First-principles data

Within HSE12s, C2N2S3 (Pnma) (at 8 GPa) (remark: doubtful) is found to have an electron band mass of 0.76 mₑ.

C2H7N3S2 (P-1) was studied in HSE06+D3, where its electron band mass equals 1.99 mₑ.